First-principles data

monoclinic N2S3O2 (No. 15), under 6 GPa | PET-OMat-S+D3(BJ) (machine-learned potential) | average volume per atom 13 Å³/atom
Ti4Fe (I4/m), at 6 GPa | PBEsol | average volume per atom 14 Å³/atom